{"formula": "Al4ZrBaSi2Ge2", "sg": "P2/m", "xc": "DFT-r2SCAN", "remark": "doubtful: it includes the strain energy of another functional's geometry", "heat of formation [eV per atom]": -0.2}
{"formula": "MoNiSi", "sg": "F-43m", "case": "(110) surface, 9.9 Å film", "xc": "DFT-r2SCAN", "vacuum work function [eV]": 4.9}